First-principles data

1. NiAl(110) (clean surface), surface Al atom (bonded to 6 Ni and 2 Al, and to Cl of the adsorbate; 0.2 Å above the adsorbate-free surface's top heavy atom; one of 2 alike) beside intact adsorbed AlMeCl2, θ = 1.08 nm⁻²: r²SCAN+rVV10 min. Al-Ni bond distance 2.50 Å, longest Al–Ni bond length 2.67 Å, min. Al-Al bond distance 2.87 Å, length of the longest aluminum–aluminum bond 2.90 Å, bond length between surface Al and adsorbate Cl 2.42 Å